## methyl-functionalized amorphous SiO2 (model of SiOCH) with 2.8 Si-CH3/nm² and 1.4 OH/nm², reaction OH* + BuSH → SBu* + H2O (BuSH = butanethiol), 1.45 nm² surface unit cell, gas-phase pressure of 10 Pa
transition-state theory on rev-vdW-DF2//r2SCAN+rVV10 results
remark: this method missed its lab check on sticking probabilities; one patch of a glass that a learned potential made; the slab may have a lower form; with estimated vibrations
common logarithm of the net per-site reaction rate in s⁻¹ at 150 °C, competition from other reactions ignored: -12.6
common logarithm of the net per-site reaction rate in s⁻¹ at 250 °C, competition from other reactions ignored: -10.5
common logarithm of the net per-site reaction rate in s⁻¹ at 350 °C, competition from other reactions ignored: -9.0
common logarithm of the net per-site reaction rate in s⁻¹ at 450 °C, competition from other reactions ignored: -7.9